Computed values

With r²SCAN, we obtain for a Zn atom (bonded to 4 O; 3.32 Å from the defect) at an O vacancy (charge +2; the missing O was bonded to 1 In and 3 Zn; nearest metals Zn at 2.0 Å, In at 2.2 Å, Zn at 2.4 Å, Zn at 2.7 Å and Zn at 3.3 Å) in InGaZnO4 in the amorphous state (remark: such values missed their lab check; a learned potential made the glass; includes a lasting rearrangement of the glass; the sign means little, as η is near 1) a ⁶⁷Zn quadrupolar coupling constant C_Q of 29.0 MHz and a ηQ of 0.93.